Compound; Space group; Method; E_form [eV/atom]
Ta4Sn4SrO15; P-3m1; DFT-r2SCAN; -2.52
CuNb2Ti2Ge; F222; DFT-r2SCAN; -0.30
YZrSb; I4/mmm; DFT-PBEsol; -0.90
Cd5B3O9Br; Cm; DFT-r2SCAN; -1.82
VHgAsO6; P3; r2SCAN+rVV10; -1.59
AuLiPo; P63/mmc; r2SCAN+rVV10; -0.29
Na2(N3)Cl; C2/m; DFT-r2SCAN; -0.78
LiBeGe; F-43m; DFT-PBE; -0.03